Al2 Cu2 S3 Se1 in C2, No. 5, carriers: holes, per-atom: 0.1 by PBEsol -> T_c at a hole doping level of 0.1 per atom 0.0 K, T_c (anisotropic, 0.1 holes/atom) 0.0 K, λ at 0.1 holes/atom 0.29, logarithmic average phonon frequency ω_log at 0.1 holes per atom 16.1 meV
Hg4ZnSe5 in R3m, carriers: holes, per-atom: 0.1 by PBEsol -> T_c at a hole doping level of 0.1 per atom 0.0 K, T_c (anisotropic, 0.1 holes/atom) 0.0 K, λ at 0.1 holes/atom 0.22, logarithmic average phonon frequency ω_log at 0.1 holes per atom 5.4 meV